Calculated properties

Calculations on holes in AgIn5Se8 (space group P-42m, No. 111) with HSE06 + spin-orbit coupling yield a maximum PF/τ at 300 K of 29 ×10¹⁰ W/(m K² s), a maximum PF/τ at 600 K of 41 ×10¹⁰ W/(m K² s) and a maximum PF/τ at 900 K of 46 ×10¹⁰ W/(m K² s). With r²SCAN + spin-orbit coupling, we obtain for holes in C6H8Cl2N2O2Zn (space group Pc, No. 7) (remark: The holes are so heavy that they may hop rather than move in bands, which the calculation assumes) a maximum PF/τ at 300 K of 10 ×10¹⁰ W/(m K² s), a maximum PF/τ at 600 K of 8.9 ×10¹⁰ W/(m K² s) and a maximum PF/τ at 900 K of 7.1 ×10¹⁰ W/(m K² s). With HSE06 + spin-orbit coupling, we obtain for n-type carriers in Ca2Bi2O5 (space group P21/c, No. 14) a maximum PF/τ at 300 K of 9.7 ×10¹⁰ W/(m K² s), a maximum PF/τ at 600 K of 19 ×10¹⁰ W/(m K² s) and a maximum PF/τ at 900 K of 25 ×10¹⁰ W/(m K² s). With r²SCAN + spin-orbit coupling, we obtain for n-type carriers in Ba3CdTa2O9 (space group P-3m1, No. 164) a maximum PF/τ at 300 K with a Seebeck coefficient of at least 100 μV/K in magnitude of 6.1 ×10¹⁰ W/(m K² s). With HSE06 + spin-orbit coupling, we obtain for holes in YBiO4 (space group I41/a, No. 88) a maximum PF/τ at 300 K of 34 ×10¹⁰ W/(m K² s), a maximum PF/τ at 600 K of 41 ×10¹⁰ W/(m K² s) and a maximum PF/τ at 900 K of 41 ×10¹⁰ W/(m K² s). Calculations on n-type carriers in PdGeS3 (space group C2/m, No. 12) with HSE06 + spin-orbit coupling yield a maximum PF/τ at 600 K with a Seebeck coefficient of at least 100 μV/K in magnitude of 29 ×10¹⁰ W/(m K² s). Calculations on holes in BiCuO2 (space group P21/m, No. 11) with HSE06 + spin-orbit coupling yield a maximum PF/τ at 300 K of 19 ×10¹⁰ W/(m K² s), a maximum PF/τ at 600 K of 42 ×10¹⁰ W/(m K² s) and a maximum PF/τ at 900 K of 52 ×10¹⁰ W/(m K² s). With r²SCAN + spin-orbit coupling, we obtain for holes in alpha-BaAlF5 (remark: The holes are so heavy that they may hop rather than move in bands, which the calculation assumes) a maximum PF/τ at 300 K of 5.8 ×10¹⁰ W/(m K² s), a maximum PF/τ at 600 K of 7.3 ×10¹⁰ W/(m K² s) and a maximum PF/τ at 900 K of 7.3 ×10¹⁰ W/(m K² s). Calculations on n-type carriers in Ca3TeSe2 (space group P-3m1, No. 164) with r²SCAN + spin-orbit coupling yield a maximum PF/τ at 300 K of 11 ×10¹⁰ W/(m K² s), a maximum PF/τ at 600 K of 29 ×10¹⁰ W/(m K² s) and a maximum PF/τ at 900 K of 52 ×10¹⁰ W/(m K² s). With HSE06 + spin-orbit coupling, we obtain for holes in La2TeO6 (space group P212121, No. 19) (remark: The holes are so heavy that they may hop rather than move in bands, which the calculation assumes) a maximum PF/τ at 300 K of 7.0 ×10¹⁰ W/(m K² s), a maximum PF/τ at 600 K of 6.7 ×10¹⁰ W/(m K² s) and a maximum PF/τ at 900 K of 6.6 ×10¹⁰ W/(m K² s). Calculations on holes in Ag2Al2SeS3 (space group C2, No. 5) with r²SCAN + spin-orbit coupling yield a maximum PF/τ at 300 K of 26 ×10¹⁰ W/(m K² s), a maximum PF/τ at 600 K of 32 ×10¹⁰ W/(m K² s) and a maximum PF/τ at 900 K of 32 ×10¹⁰ W/(m K² s). Calculations on holes in MoO2F2 (space group Cmcm, No. 63) with HSE06 + spin-orbit coupling yield a maximum PF/τ at 300 K of 15 ×10¹⁰ W/(m K² s), a maximum PF/τ at 600 K of 29 ×10¹⁰ W/(m K² s) and a maximum PF/τ at 900 K of 42 ×10¹⁰ W/(m K² s). Calculations on holes in ordered Hg0.5Cd0.5S (space group Pmn21, No. 31) with r²SCAN + spin-orbit coupling (remark: The undoped crystal's own electrons and holes change the coefficient by 10 μV/K or more up to 10¹⁸ per cm³ at 600 K and up to 10¹⁹ at 900 K, and the second set's often at heavier doping and lower temperature too. Those values, of which some even have their sign reversed, hang on the gap, and on giving electrons and holes the same relaxation time. r2SCAN usually makes a gap too narrow. HSE06 gives these bands a gap of 1.25 eV) yield a maximum PF/τ at 300 K of 8.9 ×10¹⁰ W/(m K² s), a maximum PF/τ at 600 K of 27 ×10¹⁰ W/(m K² s) and a maximum PF/τ at 900 K of 47 ×10¹⁰ W/(m K² s). Calculations on electrons in Ag3Hg2In3Te8 (space group P-4) with r²SCAN + spin-orbit coupling (remark: The undoped crystal's own electrons and holes change the coefficient by 10 μV/K or more up to 10¹⁸ per cm³ at 600 K and up to 10¹⁹ at 900 K, and the second set's often at heavier doping and lower temperature too. Those values hang on the gap, and on giving electrons and holes the same relaxation time. r2SCAN usually makes a gap too narrow. HSE06 gives these bands a gap of 0.48 eV) yield a maximum PF/τ at 300 K with a Seebeck coefficient of at least 100 μV/K in magnitude of 0.51 ×10¹⁰ W/(m K² s) and a maximum PF/τ at 600 K with a Seebeck coefficient of at least 100 μV/K in magnitude of 1.9 ×10¹⁰ W/(m K² s). Calculations on n-type carriers in L21 Ru2TiSn with r²SCAN + spin-orbit coupling (remark: The undoped crystal's own electrons and holes change the coefficient by 10 μV/K or more up to 10¹⁹ per cm³ at 300 K, up to 10²⁰ at 600 K and up to 10²¹ at 900 K, and the second set's often at heavier doping and lower temperature too. Those values, of which some even have their sign reversed, hang on the gap, and on giving electrons and holes the same relaxation time. HSE06 gives these bands a gap of 0.66 eV) yield a maximum PF/τ at 300 K of 49 ×10¹⁰ W/(m K² s), a maximum PF/τ at 600 K of 94 ×10¹⁰ W/(m K² s) and a maximum PF/τ at 900 K of 91 ×10¹⁰ W/(m K² s). With r²SCAN + spin-orbit coupling, we obtain for n-type carriers in Rb2U2O7 (space group P21/c, No. 14) a maximum PF/τ at 300 K of 7.6 ×10¹⁰ W/(m K² s), a maximum PF/τ at 600 K of 11 ×10¹⁰ W/(m K² s) and a maximum PF/τ at 900 K of 11 ×10¹⁰ W/(m K² s). Calculations on holes in Ca2Ag3AsO6 (space group C2/m, No. 12) with HSE06 + spin-orbit coupling yield a maximum PF/τ at 300 K with a Seebeck coefficient of at least 100 μV/K in magnitude of 11 ×10¹⁰ W/(m K² s). Calculations on n-type carriers in orthorhombic LaScO3 (space group Pnma, No. 62) with HSE06 + spin-orbit coupling yield a maximum PF/τ at 300 K with a Seebeck coefficient of at least 100 μV/K in magnitude of 5.6 ×10¹⁰ W/(m K² s). With HSE06, we obtain for n-type carriers in PbFCl-type NdOCl a maximum PF/τ at 600 K with a Seebeck coefficient of at least 100 μV/K in magnitude of 8.6 ×10¹⁰ W/(m K² s). Calculations on n-type carriers in BaAl2GeS6 (space group P1, No. 1) with r²SCAN + spin-orbit coupling yield a maximum PF/τ at 300 K of 13 ×10¹⁰ W/(m K² s), a maximum PF/τ at 600 K of 22 ×10¹⁰ W/(m K² s) and a maximum PF/τ at 900 K of 27 ×10¹⁰ W/(m K² s). Calculations on n-type carriers in Sr3Lu4O9 (space group R3, No. 146) with HSE06 + spin-orbit coupling yield a maximum PF/τ at 300 K of 2.7 ×10¹⁰ W/(m K² s), a maximum PF/τ at 600 K of 7.2 ×10¹⁰ W/(m K² s) and a maximum PF/τ at 900 K of 13 ×10¹⁰ W/(m K² s). Calculations on n-type carriers in pyrite-type PtBi2 with r²SCAN + spin-orbit coupling (remark: The undoped crystal's own electrons and holes change the coefficient by 10 μV/K or more up to 10²¹ per cm³ at 300 K, up to 10²¹ at 600 K and up to 10²¹ at 900 K, and the second set's often at heavier doping and lower temperature too. Those values, of which some even have their sign reversed, hang on the overlap, and on giving electrons and holes the same relaxation time. HSE06 gives these bands no gap) yield a maximum PF/τ at 300 K of 2.6 ×10¹⁰ W/(m K² s), a maximum PF/τ at 600 K of 8.3 ×10¹⁰ W/(m K² s) and a maximum PF/τ at 900 K of 13 ×10¹⁰ W/(m K² s). Calculations on holes in Sr7Zr(BO3)6 (space group R-3) with HSE06 + spin-orbit coupling (remark: The holes are so heavy that they may hop rather than move in bands, which the calculation assumes) yield a maximum PF/τ at 300 K of 7.3 ×10¹⁰ W/(m K² s), a maximum PF/τ at 600 K of 7.8 ×10¹⁰ W/(m K² s) and a maximum PF/τ at 900 K of 7.8 ×10¹⁰ W/(m K² s). With r²SCAN + spin-orbit coupling, we obtain for holes in Cd2Sn2Sb3P (space group C2, No. 5) (remark: The undoped crystal's own electrons and holes change the coefficient by 10 μV/K or more up to 10¹⁸ per cm³ at 300 K, up to 10¹⁹ at 600 K and up to 10²⁰ at 900 K, and the second set's often at heavier doping and lower temperature too. Those values, of which some even have their sign reversed, hang on the gap, and on giving electrons and holes the same relaxation time. r2SCAN usually makes a gap too narrow. HSE06 gives these bands a gap of 0.26 eV) a maximum PF/τ at 300 K with a Seebeck coefficient of at least 100 μV/K in magnitude of 4.5 ×10¹⁰ W/(m K² s), a maximum PF/τ at 600 K with a Seebeck coefficient of at least 100 μV/K in magnitude of 16 ×10¹⁰ W/(m K² s) and a maximum PF/τ at 900 K with a Seebeck coefficient of at least 100 μV/K in magnitude of 35 ×10¹⁰ W/(m K² s).